According to r2SCAN meta-GGA, Ba₂ZrTiO₆ (space group P4/mmm, No. 123) (started as Pmm2) has an enthalpy of formation of -3.5 eV atom⁻¹.
At the GGA-PBE level, KNaBiNbO₆ (space group Pmmm, No. 47) shows an enthalpy of formation of -1.8 eV atom⁻¹.
At the PBE+D3(BJ) level, SnPt₂S₆ (space group P-3m1, No. 164) shows an enthalpy of formation of -0.5 eV atom⁻¹.
According to MACE-MPA-0 (machine-learned potential), Fe₃CoNi₂B₆ (space group Amm2, No. 38) has an enthalpy of formation of -0.3 eV atom⁻¹.
According to GGA-PBEsol, ordered NiGe₀.₅Si₀.₅ (space group P2₁/m, No. 11) (remark: doubtful: it includes the strain energy of another functional's geometry) has an enthalpy of formation of -0.5 eV atom⁻¹.
According to PBE+D4, HgZnSTe (space group P3m1) has an enthalpy of formation of -0.3 eV atom⁻¹.
At the vdW-DF2 level, CuBeN (space group P2₁/c, No. 14) (remark: doubtful: it includes the strain energy of another functional's geometry) shows an enthalpy of formation of -0.5 eV atom⁻¹.
According to r2SCAN meta-GGA, MgCu2-type ScAl₂ has an enthalpy of formation of -0.5 eV atom⁻¹. Experimentally, it has a formation enthalpy of -141.6 kJ/mol (reaction calorimetry).
According to GGA-PBEsol, Sc3NO3 (space group R-3m) has an enthalpy of formation of -3.1 eV atom⁻¹.
According to GGA-PBEsol, TaSi₅C₃Ge₃ (space group P3m1, No. 156) (remark: doubtful: it includes the strain energy of another functional's geometry) has an enthalpy of formation of 0.2 eV atom⁻¹.
According to GGA-PBEsol, Sc₂O₃ (space group Pna2₁, No. 33) has an enthalpy of formation of -3.6 eV atom⁻¹. In experiments on Sc2O3 (Ia-3), the formation enthalpy is -3.9523 eV/atom (298 K).
At the PW91 level, TaNbC (space group P3m1, No. 156) (remark: doubtful: it includes the strain energy of another functional's geometry) shows an enthalpy of formation of -0.6 eV atom⁻¹.
According to SCAN, Pb2RuTiO6 (space group I4/m) (remark: doubtful: it includes the strain energy of another functional's geometry) has an enthalpy of formation of -1.9 eV atom⁻¹.
According to DFT-LDA, TlFeO₃ (space group R-3c, No. 167) (remark: doubtful: it includes the strain energy of another functional's geometry) has an enthalpy of formation of -1.2 eV atom⁻¹.
At the PBE+rVV10L level, ordered WS₁.₅Se₀.₅ (space group Pmc2₁, No. 26) (remark: doubtful: it includes the strain energy of another functional's geometry) shows an enthalpy of formation of -0.8 eV atom⁻¹.
According to DFT-LDA, normal spinel MgIn₂O₄ (remark: doubtful: it includes the strain energy of another functional's geometry) has an enthalpy of formation of -2.1 eV atom⁻¹.
At the r2SCAN meta-GGA level, Y₂ScAlO₆ (space group P4/mmm, No. 123) (remark: doubtful: it includes the strain energy of another functional's geometry) shows an enthalpy of formation of -3.4 eV atom⁻¹.
At the MACE-MPA-0 (machine-learned potential) level, LaYS3 (space group P3m1) shows an enthalpy of formation of -2.1 eV atom⁻¹.
According to SevenNet-l3i5 (machine-learned potential), MgCuO₂ (space group P4/nmm, No. 129) (remark: doubtful: it includes the strain energy of another functional's geometry) has an enthalpy of formation of -1.3 eV atom⁻¹.
At the PBE+U level, GdTl₉Se₂Te₄ (space group I4/m, No. 87) shows an enthalpy of formation of -0.7 eV atom⁻¹.
At the revPBE+D3 level, SnZnO₂ (space group P4mm, No. 99) (remark: doubtful: it includes the strain energy of another functional's geometry) shows an enthalpy of formation of -1.1 eV atom⁻¹.
According to rVV10, Ti₄VN₅ (space group R-3m, No. 166) (remark: doubtful: it includes the strain energy of another functional's geometry) has an enthalpy of formation of -1.6 eV atom⁻¹.
According to MACE-MPA-0 (machine-learned potential), KAlNb₂O₆ (space group P4/mmm, No. 123) has an enthalpy of formation of -2.2 eV atom⁻¹.
At the r2SCAN meta-GGA level, Y3GaP4 (space group Pm-3m) shows an enthalpy of formation of -1.3 eV atom⁻¹.
At the GGA-PBE level, 1T-Li₂MnO₂ (remark: doubtful: it includes the strain energy of another functional's geometry) shows an enthalpy of formation of -1.7 eV atom⁻¹.
At the AM05 level, ordered Hf₀.₅Zr₀.₅N (space group P4/mmm, No. 123) (remark: doubtful: it includes the strain energy of another functional's geometry) shows an enthalpy of formation of -1.8 eV atom⁻¹.
According to GGA-PBEsol, Cd3ZnS3Se (space group Ima2) has an enthalpy of formation of -0.7 eV atom⁻¹.
At the GGA-PBE level, a sheet of V2S2SeTe shows an enthalpy of formation of -0.7 eV atom⁻¹.
At the DFT-LDA level, Sb8Se3Te (space group P3m1) shows an enthalpy of formation of -0.1 eV atom⁻¹.
According to GGA-PBEsol, CuAu-ordered In₀.₅Ga₀.₅Sb has an enthalpy of formation of -0.1 eV atom⁻¹.
According to MACE-MPA-0 (machine-learned potential), Pd₅Ge₂ (space group R-3m, No. 166) has an enthalpy of formation of -0.4 eV atom⁻¹.
According to GGA-PBEsol, InAlO₃ (space group Pm-3m, No. 221) has an enthalpy of formation of -1.9 eV atom⁻¹.